Computed values

When a sheet of InGaTe2 is calculated with DFT-LDA (remark: doubtful), the CBM depth below vacuum is 4.1 eV.
When a sheet of SnSSe is calculated with RPBE, the CBM depth below vacuum is 5.0 eV.
We ran r²SCAN+rVV10 on a sheet of tungsten ditelluride (WTe2) (+1.6% in-plane uniaxial strain perpendicular to the shortest lattice vector, other dimensions fixed) and found that its CBM depth below vacuum is 3.8 eV.
When a sheet of PbMnCl2I2 (biaxially strained in plane by +4.8%) is calculated with DFT (PBEsol), the CBM depth below vacuum is 4.1 eV.
We ran RPBE on a sheet of In2SbCl (remark: doubtful) and found that its CBM depth below vacuum is 3.7 eV.
We ran WC on a sheet of SnGeO2 (uniaxial strain εxx = +2.4%, x ∥ shortest lattice vector) and found that its CBM depth below vacuum is 2.5 eV.
We ran PBE0@PBE on a sheet of MoS2 (on the lattice of MoSe2) and found that its CBM depth below vacuum is 4.2 eV.
We ran DFT (PBEsol) on a sheet of germanium selenide (GeSe) (biaxially strained in plane by -3%) and found that its CBM depth below vacuum is 3.4 eV.